Task: estimate the r2SCAN+rVV10 result for a free-standing Hf0.5Zr0.5O2 slab (parent phase: polar orthorhombic Pca21, orientation: (011), cation layers: 8) (polar axis c, Hf and Zr in alternate planes, with 3 × (O replaced by 2 F) on each face per 37 Å² cell) (remark: not checked against measurements; includes the effect of the field from its faces' net charge).
Answer: energy relative to the bulk monoclinic (P21/c) phase and free HF and H2O at 0 K -181.8 meV per cation